CdCl2-type cadmium dibromide (R3̄m) by r²SCAN+rVV10 → G-modulus 10.6 GPa, E-modulus 27.3 GPa
orthorhombic bismuth sulphide, (100) surface plane by r²SCAN+rVV10 → ionisation energy 5.79 eV
TiFeRuSi (P4/nmm) by DFT-r2SCAN → G-modulus 155 GPa, E-modulus 387 GPa
Al2Ge3O9 (C2/c) by DFT-HSE06 → theoretical E_g^dir 4.45 eV, bandgap calculated with spin–orbit coupling (SOC) 4.40 eV, mass per unit volume 5.50 g/cm³, energy relative to the most stable decomposition products 55 meV atom⁻¹
Sc₂CuGa₈ (P4/mmm) by DFT-r2SCAN → rms electron velocity at the Fermi level 7.39 10⁵ m/s, intraband plasma frequency for a-axis polarisation 5.84 eV, ħω_p,b 5.84 eV, plasma frequency for light polarized along c 4.21 eV
NaV₂Co₂Sb₃ (P3m1) by DFT-r2SCAN → formation enthalpy -0.26 eV/atom
ZnPt₄S₅ (I4̄m2), (001) surface plane by DFT-r2SCAN (remark: may be polar) → surface energy σ 2.03 J/m2
LiPr₂FeO₆ (P2₁/c) by DFT-r2SCAN → G-modulus 68 GPa, E-modulus 168 GPa